Calculated properties

With PBEsol+DMFT, we obtain for the neutral Zr vacancy (site 3 of 4) in VZr4C2N3 (Imm2) (simulation box of 30 atoms) a largest long-lived d-shell local moment in the paramagnetic state of 0.315 Bohr magnetons and a max. d-shell μ_inst of 1.806 Bohr magnetons.